| compound | symmetry | case | functional | remark | result |
|---|---|---|---|---|---|
| hexagonal V2MoSe6 | P6_3/mmc | - | r2SCAN+rVV10 | the magnetic order is undecided | net magnetic moment 0.2 μB/atom |
| monoclinic zinc phosphorus trisulfide | C2/m | - | r2SCAN+rVV10 | - | volume 20 Å³/atom |
| tetragonal YBiO | P4/nmm | - | r2SCAN+rVV10 | - | volume 22 Å³/atom |
| RuSbTe4 | P63/mmc | - | r2SCAN+rVV10 | - | density 7.30 g/cm³; energy above competing phases 247 meV/atom; cohesive energy 3.26 eV/atom; states at Fermi level 0.69 per eV per atom |
| triclinic CaMoO3 | P-1 | - | DFT-r2SCAN | - | bulk modulus 148 GPa |
| hexagonal Pt4CuSb3 | P6_3/mmc | - | r2SCAN+rVV10 | - | density 13.00 g/cm³; energy above competing phases 41 meV/atom; cohesive energy 4.95 eV/atom; states at Fermi level 0.31 per eV per atom |
| tetragonal Sc5Ni2Sb | I4/mcm | - | DFT-PBEsol | - | density 5.01 g/cm³; energy above competing phases 9 meV/atom; states at Fermi level 0.94 per eV per atom |
| tetragonal Mn(NH2)2 | I-42d | - | the RPA on the spins' coupling (on r2SCAN+U's orbitals) | - | lead of parallel spins by the RPA -81 meV per magnetic atom; coupling across one anion by the RPA -20.3 meV |
| triclinic Fe7RuO12 | P1 | - | r2SCAN+U | - | volume 10 Å³/atom |
| trigonal Li4CaSeI4 | P3m1 | - | DFT-HSE06 | - | calculated band gap 4.4 eV |
| cubic lead nickelate | Fd-3m | - | DFT-r2SCAN | the magnetic order is undecided | net magnetic moment 0.2 μB/atom |
| tetragonal SrTiO2 | I4/mmm | - | r2SCAN+U | - | density 4.66 g/cm³; energy above competing phases 202 meV/atom; states at Fermi level 0.10 per eV per atom |
| orthorhombic CsTaSeS2 | Cmc2_1 | - | DFT-HSE06 | - | calculated least direct gap 0.80 eV |
| monoclinic VCu2Bi | P2_1/c | - | r2SCAN+rVV10 | - | density 9.22 g/cm³; energy above competing phases 73 meV/atom; cohesive energy 3.88 eV/atom; states at Fermi level 0.53 per eV per atom |
| Cu5InTe4 | P-42m | - | r2SCAN+rVV10 | - | density 6.67 g/cm³; energy above competing phases 175 meV/atom; cohesive energy 3.33 eV/atom; states at Fermi level 0.15 per eV per atom |
| monoclinic NbGe3 | P2 | - | DFT-r2SCAN | - | formation energy -0.1 eV/atom |
| trigonal Zn3In2N4 | P3m1 | - | DFT-r2SCAN | - | formation energy -0.1 eV/atom |
| GaSn2Sb | P3m1 | start: HSE06 | G₀W₀@HSE06 with spin-orbit coupling | - | margin of the class by G0W0 0.26 eV; inversion energy by G0W0 (negative if inverted) -0.26 eV; lasting inversion energy by G0W0 -0.26 eV |
| Ag2CuSbO4 | P21/c | - | r2SCAN+rVV10 | - | net magnetic moment 0.0 μB/atom |
| orthorhombic FeScSb2O6 | Immm | - | r2SCAN+U+rVV10 | - | largest atomic moment 2.94 μB; magnetisation 0.00 T; lead of parallel spins over the best other order -57 meV per magnetic atom |
| monoclinic SrAgAl | C2/m | - | DFT-r2SCAN | - | volume 25 Å³/atom |
| FeCo2Zn | Fm-3m | - | DFT-PBEsol | - | net magnetic moment 1.2 μB/atom |
| MnCoAs | P-62m | - | DFT-r2SCAN | - | formation energy -0.3 eV/atom |
| Ba2SnMo2N4 | P21 | - | DFT-r2SCAN | - | volume 21 Å³/atom |
| rhombohedral La3InO6 | R-3 | - | derived from the RPA on the volume (on r2SCAN's orbitals) | - | density by the RPA 6.18 g/cm³ |
| tetragonal MnAl2 | I4/mmm | - | DFT-r2SCAN | - | magnetisation 0.00 T; size of the spin polarisation at Fermi level 0.00 %; lead of parallel spins over the best other order -43.2 meV per magnetic atom |
| monoclinic Cu3GeSi2O9 | P2_1/m | - | r2SCAN+U | - | formation energy -1.9 eV/atom |
| Fe3Co4Si | P4/mbm | - | DFT-r2SCAN | - | density 7.97 g/cm³; cohesive energy 4.98 eV/atom; states at Fermi level 0.291 per eV per atom |
| triclinic TiGaSn | P1 | - | DFT-r2SCAN | - | density 6.01 g/cm³; energy above competing phases 94 meV/atom; cohesive energy 3.88 eV/atom; states at Fermi level 0.47 per eV per atom |
| orthorhombic Ga2N | P2_12_12 | - | DFT-r2SCAN | - | volume 14 Å³/atom |
| rhombohedral Rb2TiIr3O12 | R-3m | - | DFT-r2SCAN | - | formation energy -1.4 eV/atom |
| NdRuSi2 | P21/m | - | DFT-r2SCAN | - | bulk modulus 133 GPa |